formula, space group, system, method, remark, mean electron mass [m_e]
SrYAgSSe2, Cmcm, -, r2SCAN, -, 0.63
monoclinic Cd3S3SeZn, No. 8, -, optB88-vdW, -, 0.11
monoclinic PtSe4Zr, No. 12, -, r2SCAN+D3(BJ), -, 0.51
monoclinic Cs2KMg2Te4Tl, No. 8, -, r2SCAN, -, 0.70
tetragonal Cu2F8Zr, No. 97, -, PBEsol, -, 2.21
SnPt2Se6, P-31m, "sheet, 2 layers", rev-vdW-DF2, -, 1.11
orthorhombic AlIn4P4Sb, No. 44, -, N12, -, 0.06
orthorhombic Ge2HfO8Sn, No. 65, -, PBEsol, -, 0.28
monoclinic Ca4CdO5, No. 12, -, PBEsol, -, 0.41
tetragonal BaCaO12Pb2Sn4, No. 123, -, PBEsol, -, 0.23
tetragonal MgSiTe4Tl2, No. 121, -, LDA, -, 0.33
monoclinic chlorothiodithiazyl chloride, No. 4, "two-dimensional structure, 1 monolayer", HSE03, -, 0.81
GaB2P2Sb, P3m1, -, r2SCAN+D4, -, 0.33
orthorhombic silver gallium disulfide, -, -, PBEsol, -, 0.14
monoclinic Ge4N4OS, No. 8, -, PBEsol, -, 0.28
monoclinic Al3C6Ga5, No. 6, -, LAK, -, 0.26
tetragonal phosphonium bromide, No. 129, "two-dimensional structure, 1 monolayer", rVV10, -, 0.96
In2Ga2TeSe2S, Pm, -, rev-vdW-DF2, -, 0.10
triclinic LiNb2O8Ta, No. 2, -, r2SCAN+rVV10, doubtful, 2.36
rhombohedral Cd3STe3Zn, No. 160, -, LDA, doubtful: the gap is so narrow that the bands may be inverted, 0.04
LiLuF4, I41/a, -, PBEsol, -, 0.55
rhombohedral P4Rh4S3Se, No. 146, -, PBEsol, doubtful, 1.09
orthorhombic Br3Cs4Cu, No. 65, -, HSE06, -, 0.60
monoclinic SSeTeY2, No. 8, -, r2SCAN+D3(BJ), doubtful, 0.65
monoclinic FMoO4Sc, No. 12, -, r2SCAN+D3(BJ), doubtful: it relaxed to a cell whose proportions differ from the given one's by over 8%, 1.79
monoclinic AsBaCuOSr, No. 6, -, PBEsol, -, 0.85
Li4SO3H4, Pm, -, AK13, doubtful, 0.78
Y2LuScO6, P21/c, -, r2SCAN, doubtful, 2.68
Be3HgS4, P-43m, -, LMBJ, -, 0.26
rhombohedral As2STe2, No. 166, "two-dimensional structure, 2-layer", LDA, -, 0.08
orthorhombic CdMgO3Zn, No. 36, -, PBEsol, -, 0.20
monoclinic In2SeTe, No. 8, -, HISS, -, 0.21